DFT results

[rev-vdW-DF2] Ru(0001) with adsorbed CH2C(O)CHC(C)O: nearest-neighbour C_ads–Ru_surf distance = 1.98 Å, nearest-neighbour O_ads–Ru_surf distance = 2.08 Å, length of the longest C-C bond within the adsorbed species = 1.47 Å, adsorbate C–O bond length = 1.32 Å